Simulation summary

At the HSE06 level, R-phase TiNi (P-3, No. 147) ((0001) in-plane biaxial strain of +2%, no out-of-plane cell relaxation) shows a theoretical band gap of 0.00 eV. In the lab, unstrained TiNi (austenite, Pm-3m) shows a band gap of 0 eV (metallic, no gap). According to revM06, pyrochlore-type indium disilicate (biaxially strained by -1% in the (001) plane) has a theoretical band gap of 6.01 eV. At the PBEsol level, BaCaSnBiO6 (F-43m) shows a theoretical band gap of 0.00 eV. At the GW (G₀W₀@r2SCAN) level, ordered Cs0.5Rb1.5Cd2OTe2 (P1, No. 1) shows a theoretical band gap of 2.56 eV.